Q: What does r²SCAN give for an O atom (bonded to 1 In, 2 Ga and 1 Zn; to 1 In, 1 Ga and 1 Zn without the defect; 3.20 Å from the defect) at an O vacancy (charge 0; the missing O was bonded to 1 In, 1 Ga and 2 Zn; nearest metals Zn at 1.7 Å, Zn at 1.7 Å, Ga at 1.7 Å, In at 2.4 Å and In at 3.4 Å) in amorphous InGaZnO4 quenched at 270 K/ps (remark: not checked against measurements; a learned potential made the glass; includes a lasting rearrangement of the glass; with the core hole its sign may differ)?
A: The ΔEB(O 1s, initial state) with respect to the pristine-film O average is -0.01 eV and the initial-state O 1s core-level shift (CLS) from the same atom's binding energy in the pristine structure is -0.23 eV.

Q: What does r2SCAN with semicore states give for an In atom (bonded to 6 O at 2.08 to 2.37 Å) in In2O3 (amorphous) (quenched structure 1, no defects) (remark: such values missed their lab check, which had only other elements; a learned potential made the glass)?
A: The ¹¹⁵In C_Q is -195 MHz.

Task: estimate the LAK on r2SCAN geometries result for an O atom (bonded to 3 In; 3.41 Å from the defect) at an O vacancy (charge +2; the missing O was bonded to 3 In and 1 Ga; nearest metals Ga at 1.9 Å, In at 2.3 Å, In at 2.5 Å, In at 2.5 Å and In at 3.4 Å) in a-InGaO (In:Ga = 3:1) (remark: such values missed their lab check; a learned potential made the glass; includes a lasting rearrangement of the glass).
Answer: ¹⁷O NMR quadrupolar coupling parameter C_Q 5.74 MHz

Task: estimate the scalar-relativistic PBE0 result for an isolated pair of neutral Sr atoms (lowest electronic state found, relative to the separate atoms) (remark: not checked against measurements).
Answer: energy relative to the separated atoms at R = 1.3 Å 70.12 eV, energy relative to the separated atoms at R = 1.4 Å 49.99 eV, energy relative to the separated atoms at R = 1.5 Å 36.08 eV, energy relative to the separated atoms at R = 1.6 Å 26.29 eV, energy relative to the separated atoms at R = 1.8 Å 14.22 eV and energy relative to the separated atoms at R = 2 Å 8.082 eV

Task: estimate the r2SCAN with HSE06 band edges result for an As_i center in rutile (TiO2) (chemical potentials referenced to the elemental phases) (remark: a lower state may be missing; an unsure finite-size correction; not checked against measurements).
Answer: defect formation energy E^f for a mid-gap Fermi level -1.06 eV and most stable charge state with the Fermi level at midgap 5 e

Q: What does rev-vdW-DF2 give for CH2CH adsorbed on Mo(110) precovered with 8.0 O per nm² (1.12 nm² cell) (remark: the layer rearranges into a higher form than its reference, and a lower one may exist)?
A: The net charge of the adsorbed species by Bader analysis is -0.83 e, the change in surface work function after adsorption is -0.17 eV and the maximum harmonic vibrational wavenumber of the adsorbate is 2978 cm^-1.

Q: What does RPBE-D3//r2SCAN+rVV10 give for AlCl3 adsorbate on a bare α-MoO3(010) slab (molecularly adsorbed at 0.77 per nm²) (remark: not checked against measurements)?
A: The ΔE_ads relative to ½ Al2Cl6(g) is -0.26 eV.

Task: estimate the transition-state theory on ωB97M-V//r2SCAN+rVV10 result for the reaction F* + BuSH → SBu* + HF (BuSH = butanethiol) on non-crystalline HfO2 with an areal fluorine density of 6.7 atoms nm⁻² (10 Pa gas pressure, 1.19 nm² cell) (remark: not checked against measurements; one patch of a glass that a learned potential made; other bonds change too; the slab has a lower form).
Answer: kB T² d ln k_des/dT for the gaseous product at 250 °C 1.08 eV and log10(k_des/s⁻¹) of the gaseous product at 250 °C 5.8

Task: estimate the transition-state theory on HSE06-D3(BJ)//r2SCAN+rVV10 result for the reaction O-H* + Hf(NMe2)4 → O-Hf(NMe2)3* + HNMe2 (Hf(NMe2)4 = tetrakis(dimethylamido)hafnium) at a full inhibitor layer of ethanol (bound by EtOH + OH* → C2H5O* + H2O; 5.6 per nm²), less one molecule per cell, on Cu2O(100) model of the Cu native oxide, with 5.6 bridging OH sites per nm² (10 Pa gas pressure, 1.43 nm² cell) (remark: not checked against measurements; with estimated vibrations).
Answer: lg(r_net / s⁻¹) per site, competing pathways excluded, T = 150 °C -12.9, lg(r_net / s⁻¹) per site, competing pathways excluded, T = 250 °C -11.6 and lg(r_net / s⁻¹) per site, competing pathways excluded, T = 350 °C -10.8

Task: estimate the DD-RSH-CAM result for a Ni_i center in α-Ga2O3 (remark: this charge state isn't settled).
Answer: Ni–O nearest-neighbour bond length for charge +4 1.83 Å, Ni–O nearest-neighbour bond length for charge +3 1.85 Å and Ni–O nearest-neighbour bond length for charge +2 2.01 Å

Q: What does RPBE//rev-vdW-DF2 give for splitting of chemisorbed SiIN(CH3)2 into adsorbed SiN(CH3)2 and an iodine adatom on Si-terminated WSi2(112) with the tetragonal structure (remark: not checked against measurements)?
A: The reaction energy with each species adsorbed separately is -0.28 eV.

Q: What does ωB97M-V/C-PCM//B3LYP-D4 give for the aqueous cleavage of the Si-N bond of Si(NH2)3-N(SiH3)2 (a cluster model of silicon nitride) by F⁻ with NH4⁺ (3 further explicit waters, etchant at 1 mol/L, its parts already together, associative path) (remark: this method missed its lab check)?
A: The complexation free energy at 25 °C (reactant complex minus separated reactants) is 29.1 kJ/mol, the Gibbs energy of activation for TS1 measured from the separated reactants (Si-O formation and H transfer, 25 °C) is 63.7 kJ/mol, the ΔG of the first intermediate (adduct) vs. separated reactants at 25 °C is 10.3 kJ/mol, the relative free energy of the second transition structure (H transfer) at 25 °C, with the sum of the isolated reactants set to zero is 23.6 kJ/mol, the G_rel of intermediate 2 (adduct, 25 °C, reference: reactants at infinite separation) is -10.4 kJ/mol and the free energy of the Si–F bond-forming transition state TS3 relative to the isolated reactants at 25 °C is 24.1 kJ/mol.